[HISS] Ti3Mo2Si3 [Amm2], Sn substituting for Si (site 4 of 4), 16.7% Sn: D(E) averaged from about 0.4 eV below to about 0.4 eV above E_F = 0.405 states/eV per atom
[HSE] La2BaO2 [I4/mmm], (101) face, 4.1-Å-thick slab (remark: doubtful: this k-mesh is coarse for a metal): E_vac − E_VBM = 2.21 eV
[r2SCAN+D3(BJ)-ATM] Sn4ZnRh2 [R-3m]: V/N = 20.5 A^3/atom
[MACE-MPA-0+D3(BJ) (machine-learned potential)] HgCd6Te7 [R3m], neutral vacant Cd site (site 6 of 6), 42-atom cell, chemical potentials of the pure elements: formation enthalpy = 1.50 eV